First-principles data

crystal; space group; system; theory; remark; result; experiment
atomic N adsorbed on Si0.5Ge0.5(100)-(2×1), with one H on each dimer atom; -; coverage 0.82 per nm², reacted: NH (with H from the surface, on Si); r2SCAN+rVV10; "not checked against measurements; one random arrangement of the alloy; other products may be lower"; reactive adsorption energy from the gas (negative if exothermic) -4.59 eV; -
the reaction BCl* + H* → HCl* + B* on Rh(111); -; -; optB88-vdW//rev-vdW-DF2; the same calculation in rev-vdW-DF2 missed its lab check; Ea relative to separately adsorbed reactants 2.05 eV; -
gaseous Si(CH3)(OSiH3)3; -; -; ωB97X-D3(BJ); -; electric dipole moment 0.15 D; -
breakdown of Mo(C₂H₅)Cl₃ already adsorbed on molybdenum (110) into MoCl₃* and C₂H₅*; -; -; r2SCAN+rVV10//rev-vdW-DF2; "this method puts whole depositions too far uphill; a bond is so stretched that an adsorbate may be little more than its pieces"; energy of reaction with all species adsorbed separately 0.16 eV; -
gaseous V(NMe2)4; -; name: tetrakis(dimethylamido)vanadium; ωB97M-V//ωB97X-D3(BJ); -; "V 3d weight in the excess-electron MO of the relaxed anion 65 %; N 2p weight in the excess-electron MO of the relaxed anion 26 %; H 1s weight in the excess-electron MO of the relaxed anion 5 %; √⟨r²⟩ of the excess-electron orbital at the anion's equilibrium structure 1.7 angstrom"; -
amorphous SiO2; -; reaction Si-O + HF → Si-F + H-O of one molecule with one Si-O bond, at one 1.63 Å bond picked as typical, with the attacked Si bonded to 4 O, and the leaving O to 2 Si at an angle of 128° to the bond; r2SCAN+rVV10; "not checked against measurements; a learned potential made the glass"; pre-reactive complex energy relative to the separated reactants (free molecule and empty glass) -0.45 eV; -
InP (space group F-43m) doped with Cd to 1.2×10²¹ cm⁻³ (6.25% substitution of In); -; periodic doping with neutral atoms, cell held at the pristine r2SCAN+rVV10 size and shape; r2SCAN meta-GGA; not checked against measurements; "mean Δa/a0 (free cell) -0.061 %; linear lattice strain per unit dopant concentration -0.50 Å^3; calculated lattice-strain component of ΔEg upon doping 0.011 eV"; -
Si(110) surface with each topmost Si atom bonded to one H atom; -; etch step (*Si)(*SiH)2SiCl + H2O(g) → (*Si)(*SiH)SiCl(OH) + *SiH2 (H2O breaking the Si-Si chain bond), simulation cell of 1.25 nm²; HSE06-D3(BJ)//r2SCAN+rVV10 with a CCSD(T) cluster correction; not checked against measurements; "E_ads = E(surface + reactant) − E(surface) − E(reactant) -0.15 eV; relative energy of the product (separated reactants = 0) 0.59 eV"; -
ZrSi₂; Cmcm; (110) face, outer planes as cut: Si/Si/Zr/Zr at depths of 0.0/0.7/1.2/2.0 Å, axes: 3.7 × 14.8 × 3.7 Å; RPBE//rev-vdW-DF2; not checked against measurements; workfunction 4.72 eV; ZrSi2 (Cmcm): work function = 3.95 eV
the gas-phase dissociative ionization e⁻ + Zr(iPr)(OMe)3 → Zr(iPr)(OMe)2⁺ (rearranged) + OCH3 + 2 e⁻; -; -; PBE0-D3(BJ)//ωB97X-D3(BJ); not checked against measurements; thermochemical reaction threshold ΔE(0 K) 10.30 eV; -
OH-terminated m-HfO₂(1̄11) (terminal OH: 2.3 nm⁻², bridging OH: 2.3 nm⁻²); -; "C atom (bonded to 3 H and C; one of 2 alike) of intact adsorbed AlMe2(OiPr), at a coverage of 0.76/nm²"; HSE06 ΔSCF on r2SCAN+rVV10 geometries; its lab check passed, but had no case like this; C 1s core ionization energy (relative to the vacuum level of the surface with no adsorbate, calibrated using one experimental peak) 289.38 eV; -
first intermediate in the aqueous cleavage of the Si-Ge bond of SiH2(OH)-GeH3 (a cluster model of SiGe) by F⁻; -; "3 further explicit waters, etchant at 1 mol/L, associative path; at this point: adduct"; B3LYP-D4/C-PCM; -; "Si–Ge distance to the leaving group 2.408 angstrom; internuclear separation R(Si–F) of the new bond 1.867 angstrom; angle between the newly bound group and the leaving group at the reaction center 86 deg"; -